Computed values

| Crystal | Space group | System | Theory | Shortest interatomic distance to O at the core in charge state 0 [angstrom] | Loewdin partial charge of the oxygen atom at the dislocation core, for overall defect charge 0 [e] | Lowest-energy site to core center distance (q = 0) [angstrom] | ΔV/V (Voronoi) of its most favorable site in the clean core (q = 0) [%] |
|---|---|---|---|---|---|---|---|
| InP | F-43m | interstitial O at the P core of the 30° Shockley partial, Burgers vector 1/6⟨112⟩, line along ⟨110⟩, glide plane (111), core structure: glide set, with its core atoms paired along the line, one defect per 16.7 Å of line | r²SCAN | 1.57 | -0.75 | 0.7 | 0.4 |